Na2PtS2 [Immm], (010) surface, 9.9 Å film by r2SCAN+D3(BJ)-ATM → E_vac − E_CBM 4.87 eV
MgPtPdGe [F-43m] by MS-B86bl → DOS within ~0.2 eV of E_F 0.418 states/eV per atom, average v_F 6.878 10⁵ m/s
Si3GeS8 [I-42m] by HSE06+D3(BJ) (remark: doubtful: it includes the strain energy of another functional's geometry) → energy of mixing ΔE_mix (reference states: GeS2 and SiS2, both in space group P42/nmc) -0.235 meV atom⁻¹
K3YCl6 [R-3], O substituting for Cl, 1 in 24 by PBEsol → total magnetization of the cell 1 μB, largest local magnetic moment (spin contribution) 0.701 μB
Na2LaSbTe4 [P2/m] by r2SCAN+D3(BJ)-ATM → conduction-band effective mass 0.25 mₑ
SrZnGa [Imm2] by PBEsol → ΔE_f -0.38 eV atom⁻¹
ZnTe (zinc telluride), Si_Zn, site fraction 1/16 by MACE-MPA-0 (machine-learned potential) → ΔE_sub 2.35 eV
Ti4CoAl3 [Cm], (010) surface, 6.0 Å film by r2SCAN+rVV10 → DOS within ~0.2 eV of E_F 0.903 states/eV per atom
W2Fe3P [P63/mmc] by PBEsol → ΔE_f -0.32 eV atom⁻¹
ZrPd2Si2 [Cmc2_1] by PET-OMAD-S (machine-learned potential) → Voigt–Reuss–Hill shear modulus 58.09 GPa, Young's modulus E in the Hill approximation 155.9 GPa, Poisson's ratio (Voigt–Reuss–Hill average) 0.342, polycrystalline P-wave velocity 5.607 km s⁻¹, isotropic aggregate V_S 2.749 km s⁻¹, elastic Debye temperature θ_D 368.1 K
Zr4Se3Te5 [Pm] by r2SCAN+SOC (remark: doubtful: it includes the strain energy of another functional's geometry) → ΔE_f -1.25 eV atom⁻¹
LuAgTe2(11-20) surface [P-3m1], film thickness 10.6 Å by PBEsol → specific surface energy 0.60 J/m2
YGe2 [Fddd] by PBEsol → DOS within ~0.4 eV of E_F 0.354 states/eV per atom
Cs3YF6 [P-1], Se_F (site 1 of 3), site fraction 1/18 by MS-PBEl (remark: doubtful: it includes the strain energy of another functional's geometry) → ΔE_sub 4.83 eV
CdZn4S3Se2(100) surface [I-4m2], film thickness 3.9 Å by r²SCAN → mean NN distance 2.307 angstrom, film thickness (nucleus to nucleus) 3.125 angstrom, shortest interatomic distance 2.240 angstrom
SiSn [Cm] by r²SCAN → lattice constant a 14.17 angstrom, lattice parameter b 4.228 angstrom, c-axis lattice parameter 7.351 angstrom, angle β between the conventional lattice vectors a and c 99.83 degrees